When a pair made of substitutional Li on the Al site and substitutional B on the Al site in AlN (charge -1, spin 1/2, about C1 symmetry, nucleus: Li with 3 N at 1.94 to 1.97 Å, part of the defect, 2.47 Å from the atom with the most spin) is calculated with HSE06 hybrid DFT, the principal ⁷Li hyperfine value (smallest in size) is -0.09 MHz, the principal ⁷Li hyperfine value (middle in size) is -7.40 MHz and the principal ⁷Li hyperfine value (largest in size) is -7.52 MHz.
When an O atom (bonded to 1 H at 0.98 Å, 1 Si at 1.68 Å and 1 Hf at 2.33 Å; bonded to the added H; 1.5 Å into the amorphous SiO2 from the interface) at an O vacancy with added 2 H (charge +4; 0.1 Å into the amorphous SiO2 from the interface) in a stack of m-HfO<sub>2</sub>(001) on a-SiO<sub>2</sub> is calculated with HSE06 ΔSCF (remark: atoms' shifts narrowly missed their lab check; one small model of the interface; the passivant doesn't stay bonded at the defect), the core-level O 1s binding-energy shift (relative to the same atom without the defect) is 4.23 eV.
We ran r2SCAN on HSE06 geometries on Hg on Si's site in alpha-quartz SiO2 (P3221) (charge +1, spin 3/2, about C1 symmetry) (remark: a lower, rearranged state exists; the ground state is unsure) and found that its net spin on all the Hg atoms is 0.11 electrons, its net spin on all the O atoms is 2.91 electrons and its net spin on all the Si atoms is -0.03 electrons.
When the reaction Si-H* + NiCp2 → Si-Ni(C5H5)* + CpH (ligand exchange on a hydrogen-ended surface) on H-passivated Si(100)-(2×1), each dimer atom bonded to one H (slab model with a 1.18 nm² lateral cell) is calculated with RPBE//r2SCAN+rVV10 (remark: not checked against measurements; a spin crossing wasn't calculated; its electronic state is in doubt), the activation barrier (from the adsorbed state) is 1.02 eV, the transition-state energy (relative to the separated reactants) is 1.38 eV and the reverse barrier (largest rise from a minimum to a saddle) is 0.38 eV.
When an ordered monolayer of the carboxylic acid C11H5F17O2 (R-COOH → RCOO* + ½ H2, R = 1H,1H,2H,2H-perfluorodecyl) on adsorbate-free Rh(111) surface (Γ = 2.3 molecules nm⁻², 1/cell) is calculated with optB88-vdW on rev-vdW-DF2 geometries (remark: not checked against measurements; noisy by about 0.05 eV), the work function of the uncoated surface is 5.47 eV.
When the GeH(OH)<sub>2</sub>-GeH<sub>3</sub> + H<sub>2</sub>SO<sub>5</sub> reaction in water (Ge–Ge bond oxidation, Ge cluster model) (extra explicit H2O: 3, etchant: 1 M and preassociated, oxidation: multistep) is calculated with ωB97M-V/SMD//B3LYP-D4 (remark: this method missed its lab check; B3LYP-D4 and ωB97M-V disagree, so the saddle may be misplaced; probably too high, as this functional overestimates saddles with a long O-O bond; ωB97M-V's barriers for Ge and SiGe are far above those from measured etch rates), the gas-phase electronic part of the Gibbs energy barrier at 25 °C is 85.2 kJ/mol, the continuum solvation part of the Gibbs energy barrier at 25 °C is -47.8 kJ/mol, the zero-point part of the Gibbs energy barrier at 25 °C is 4.6 kJ/mol, the thermal enthalpy part of the Gibbs energy barrier at 25 °C is -1.5 kJ/mol and the entropic (-TΔS) part of the Gibbs energy barrier at 25 °C is 58.4 kJ/mol.
We ran r2SCAN+rVV10 on an O atom (in C6O5W; bonded to C; 5.2 Å above the adsorbate-free surface's top heavy atom) of reacted W(CO)6 (split into C6O5W (on Ga and N) and O (on Ga)) on clean GaN(10-10) (adsorbed at an areal density of 1.01/nm²) (remark: other products may be lower) and found that its bond length O-C is 1.14 Å.
We ran r2SCAN meta-GGA on a Zn atom (bonded to 4 O at 1.93 to 2.02 Å) in a-GaZnO (Ga:Zn = 2:1) (melt-quench model no. 3, without defects) (remark: such values missed their lab check; a learned potential made the glass) and found that its quadrupole coupling C_Q of ⁶⁷Zn is 23.6 MHz and its field-gradient asymmetry η is 0.32.
When the Si<sub>2</sub>H<sub>6</sub>* → SiH<sub>3</sub>SiH<sub>2</sub>* + H* step on CoSi<sub>2</sub>(111) with Si termination and 2.7 Cp per nm² preadsorbed (slab area 1.49 × 10⁻¹⁴ cm² per cell) is calculated with RPBE//rev-vdW-DF2 (remark: the barrier may be far too high, as the path may not begin at the reactant's lowest pose; the layer rearranges into a higher form than its reference, and a lower one may exist; the search may have missed a lower arrangement of the layer; DFT didn't follow the whole path; the reactant is unbound in this method, so this means little), the activation barrier from the adsorbed reactant is 0.68 eV.
We ran RPBE + harmonic transition-state theory on rescaled rev-vdW-DF2 geometries and vibrations on phosphorus ingress at the (111) face of palladium (1.7 P/nm², most stable site at depth ≤ 2.15 Å → most stable site at 2.15–4.3 Å depth) (remark: not checked against measurements) and found that its log10 of the rate constant in s⁻¹ (200 °C) is -17.9, its log10 of the rate constant in s⁻¹ (300 °C) is -12.5 and its log10 of the rate constant in s⁻¹ (400 °C) is -8.8.
We ran RPBE on a Si dangling bond (backed by two Si and one Ge, a centre of the Pb family) near the interface of SiO<sub>2</sub> on Si<sub>0.5</sub>Ge<sub>0.5</sub>(001) coherently strained to Si (0.9 Å into the Si0.5Ge0.5 from interface 1, total charge 0, reaction: Si• + NH3 → Si-NH2 + H) (remark: one path at one site in one model; the bonds that change differ from those named; the released atom ends up bonded, not free; may include a change elsewhere in the stack; the products have a lower arrangement; not checked against measurements) and found that its reverse barrier is 0.44 eV.
We ran r2SCAN meta-GGA on a pair made of substitutional C on the As site and substitutional C on the As site in cubic BAs (charge 0, Cs symmetry, local vibrational mode: the 3rd highest of 12 found about its light atoms) (remark: the structure may be metastable in r2SCAN; a nearby empty level may soften the modes too much; further local modes may be missing) and found that its isotope shift of the harmonic wavenumber (¹³C in place of ¹²C at both of the defect's C) is -20.2 cm-1.
When the reactant complex of the gas-phase protolysis RuO(NH2)F3 + NH3 → RuO(NH2)2F2 + HF (singlet) is calculated with ωB97M-V//ωB97X-D3(BJ) (remark: not checked against measurements), the enthalpy at 298 K relative to the separated reactants is -70.0 kJ/mol.
We ran optB88-vdW on rev-vdW-DF2 geometries on an ordered monolayer of the alcohol C10H5F17O (R-OH → RO* + ½ H2, R = 1H,1H,2H,2H-perfluorodecyl) on adsorbate-free Au(111) surface (Γ = 3.43 molecules nm⁻², 1/cell) (remark: this kind of calculation missed its lab check; such changes were mostly too negative; noisy by about 0.05 eV; without the herringbone reconstruction) and found that its change in work function on coating is 1.00 eV.
We ran r2SCAN meta-GGA on an extra Ga atom in amorphous La2Si2O7 (charge +3, mean over cells' lowest sites) (remark: this method missed its lab check; a learned potential made the glass) and found that its distance from Ga to its nearest atom is 1.80 Å.
When a pair made of substitutional Mg on the Ga site and substitutional Fe on the Ga site in monoclinic Ga<sub>2</sub>O<sub>3</sub> (charge 0, spin 2, on the Ga site with 6 O at a mean 2.00 Å and the Ga site with 6 O at a mean 2.00 Å, about C1 symmetry, nucleus: Fe with 6 O at 1.79 to 2.10 Å, part of the defect and with the most spin) is calculated with r2SCAN on HSE06 geometries (remark: transition-metal guests' couplings missed their lab check; the orbital term is left out, and may be large), the isotropic ⁵⁷Fe hyperfine coupling a is -14.0 MHz and the axial ⁵⁷Fe hyperfine coupling b (A∥ = a + 2b) is 3.38 MHz.
When a Zn atom (bonded to 4 O; 3.91 Å from the defect) at interstitial H (charge -1; as H on metal; nearest metals Ga at 1.6 Å, Ga at 1.8 Å, Ga at 2.8 Å, In at 3.0 Å and Ga at 3.2 Å) in amorphous 1:2:1 indium-gallium-zinc oxide is calculated with r2SCAN meta-GGA (remark: such values missed their lab check; a learned potential made the glass; usually not the lowest form at this charge), the quadrupole coupling C_Q of ⁶⁷Zn is -18.0 MHz and the field-gradient asymmetry η is 0.68.
When aqueous Ti-O scission with OH⁻ as the etching species (TiF<sub>3</sub>-OTi(OH)<sub>3</sub> cluster for TiO<sub>2</sub>) (with 3 extra water molecules treated explicitly, 1 mol L⁻¹ etchant, via hydrolysis) is calculated with LC-ωPBE-D3(BJ)/SMD//B3LYP-D4 (remark: this method missed its lab check; includes the metal's uptake of water; the metal may hold too few waters; forms with a further bridge, which can be much lower, were left out), the Gibbs energy of the reactant complex relative to the separated reactants (25 °C) is -81.5 kJ/mol and the Gibbs energy of the product complex relative to the separated reactants (25 °C) is -58.3 kJ/mol.
We ran LAK on r2SCAN geometries on an H atom (of a hydroxyl; nearest O at 0.992 and 1.74 Å; its O has In at 2.14 Å (which has 5 O), In at 2.24 Å (6 O)) at two interstitial H from a split H2 (charge 0; as one H on metal and a hydroxyl; the metals nearest to either H are Zn at 1.6 Å, Zn at 1.7 Å, In at 2.6 Å, Zn at 2.6 Å and In at 2.6 Å) in a-InZnO (In:Zn = 2:1) (remark: such values missed their lab check, which had only other elements; a learned potential made the glass) and found that its quadrupole coupling C_Q of ²H is 0.211 MHz and its field-gradient asymmetry η is 0.05.
We ran r2SCAN+rVV10 on the reaction Ti-O + NH3 → Ti-NH2 + H-O of one molecule with one Ti-O bond in glassy SrTiO<sub>3</sub> (at one 1.77 Å bond picked for a low transition state, with the attacked Ti bonded to 5 O, and the leaving O to 1 Ti and 3 Sr at angles of 91°, 100° and 147° to the bond, with the molecule beside it, before it reacts) (remark: a learned potential made the glass; other bonds change too) and found that its Bader charge of the attacked Ti is 2.20 e, its Bader charge of the leaving O is -1.32 e, its Bader charge of the molecule's N is -1.35 e and its Bader charge of the transferred H is 0.42 e.
We ran HSE06 on r2SCAN geometries on an O atom (bonded to 2 In and 1 Zn; 3.02 Å from the defect) at interstitial H (charge +1; as a hydroxyl; nearest metals Zn at 2.3 Å, Zn at 2.4 Å, Zn at 2.6 Å, In at 2.8 Å and Zn at 3.0 Å) in amorphous 5:1:3 indium-gallium-zinc oxide (remark: such values missed their lab check; a learned potential made the glass) and found that its quadrupole coupling C_Q of ¹⁷O is 4.67 MHz.
We ran r2SCAN-D4//ωB97X-D3(BJ) on the product complex (PC) for PtF<sub>6</sub> + HCl → PtClF<sub>5</sub> + HF (protolysis, gas phase) (triplet state) (remark: not checked against measurements; strong spin-orbit coupling is left out) and found that its enthalpy at 298 K relative to the separated reactants is -76.1 kJ/mol.
When an O dangling bond (backed by two Hf) with F in place of the O near the interface of amorphous HfO2 on monolayer WS2 (1.2 Å into the amorphous HfO2 from interface 1) is calculated with HSE06+D3(BJ) (remark: one site in one model), the net spin moment (charge state 0) is 0.00 μB, the length of the F atom's shortest bond, to Hf (charge state 0) is 2.092 Å and the intrinsic atomic orbital (IAO) charge of the F atom (charge state 0) is -0.52 e.
When substitutional Ni on the Ga site at a perfect screw dislocation in cubic GaAs (F-43m) (Burgers vector 1/2⟨110⟩, line along ⟨110⟩, core structure: glide set, reconstructed with a double period, one defect per 16.0 Å of line) is calculated with HSE06 on r2SCAN geometries (remark: not checked against measurements), the most stable charge state (at the core, Fermi level at mid-gap) is -1 e, the most stable charge state (in the bulk, Fermi level at mid-gap) is -1 e, the transition level above the bulk valence band (+1/-1, at the core) is 0.41 eV, the transition level above the bulk valence band (-1/-2, at the core) is 1.06 eV, the transition level above the bulk valence band (0/-1, in the bulk) is 0.11 eV and the transition level above the bulk valence band (-1/-2, in the bulk) is 1.26 eV.
We ran harmonic transition-state theory on RPBE//rev-vdW-DF2 on the reaction AlH3(N(CH3)3)* → AlH3* + N(CH3)3* on Al-terminated RuAl(100) precovered with 3.1 (Cp) per nm² (slab area 1.61 × 10⁻¹⁴ cm² per cell) (remark: no saddle, and the path may rise further; may be too fast, as any rise to the separated fragments isn't counted) and found that its log10 of the reaction probability per collision from the gas (300 °C, if the layer doesn't block it) is -8.9.
We ran HISS on Lu on Hf's site next to a vacancy of O in monoclinic HfO2 (P21/c) (on the O site with 3 Hf neighbours at a mean 2.08 Å, net spin 1 μB at charge 0 and 0 μB at charge -1) and found that its mass-weighted displacement ΔQ between the charge states (0/-1) is 3.05 amu^½ Å and its largest displacement of an atom between the charge states (0/-1) is 0.14 Å.
We ran HSE06 on r2SCAN geometries on a Ga atom (bonded to 4 O at 1.80 to 1.88 Å) (the higher in coupling of 2 such) in amorphous Ga-Zn oxide (Ga:Zn = 5:1) (defect-free, quenched sample 4) (remark: such values missed their lab check; a learned potential made the glass) and found that its quadrupole coupling C_Q of ⁷¹Ga is 28.0 MHz.
We ran B3LYP-D4/C-PCM on GaCl<sub>2</sub>(H<sub>2</sub>O)-NH<sub>2</sub>(aq) (reactant, before attack at the bond written as a dash) and found that its Ga-N distance (bond to the leaving group) is 1.997 Å.
When the reaction CH3(g) + H* → CH4(g) (abstraction by a radical) at a surface Ge atom next to Si on (2×1) phase of H-capped Si(001) (simulation box cross-sectional area: 2.36 nm2) is calculated with r2SCAN+rVV10 (remark: so low a frequency is only rough), the lower bound on the transition state's imaginary frequency is 124 cm-1.
When outward diffusion of B at the Si-terminated tetragonal WSi2(112) surface (1.2 B atoms/nm², from its most stable site up to 2.15 Å deep to that on the surface) is calculated with rev-vdW-DF2 (remark: not checked against measurements), the overall barrier (without zero-point energy) is 0.81 eV, the zero-point correction to the barrier is -0.05 eV and the rate prefactor (300 °C) is 1.5e+13 s⁻¹.
When a pair made of an O vacancy and substitutional Ta on the Hf site in ordered Hf<sub>0.5</sub>Zr<sub>0.5</sub>O<sub>2</sub> (Pc) (polar orthorhombic phase, Hf and Zr in alternate (001) planes, charge -2, spin 1/2, on the O site with 1 Hf and 2 Zr at a mean 2.11 Å, about C1 symmetry, nucleus: O with 1 Hf at 2.05 Å, 1 Ta at 2.12 Å and 1 Zr at 2.15 Å, 2.12 Å from the atom with the most spin) is calculated with HSE06 hybrid DFT, the isotropic ¹⁷O hyperfine coupling a is -4.93 MHz, the axial ¹⁷O hyperfine coupling b (A∥ = a + 2b) is -4.60 MHz, the net spin on the atom (in its Voronoi cell) is 0.045 electrons, the net s spin on the atom (in its PAW sphere) is 0.001 electrons and the net p spin on the atom (in its PAW sphere) is 0.013 electrons.
We ran r2SCAN+rVV10//rev-vdW-DF2 on the decomposition of *Al(CH<sub>3</sub>)<sub>3</sub> to *Al(CH<sub>3</sub>)<sub>2</sub> and *CH<sub>3</sub> on (CH<sub>3</sub>)<sub>3</sub>CN-modified Mo(321) ((CH<sub>3</sub>)<sub>3</sub>CN coverage 3.0 nm⁻²) (slab area 1.67 × 10⁻¹⁴ cm² per cell) (remark: the same calculation in rev-vdW-DF2 missed its lab check on clean surfaces' barriers; the layer has a lower arrangement that the search missed; the layer rearranges into a higher form than its reference, and a lower one may exist; the search may have missed a lower arrangement of the layer) and found that its energy of the transition state relative to the gas-phase reactant is -1.29 eV.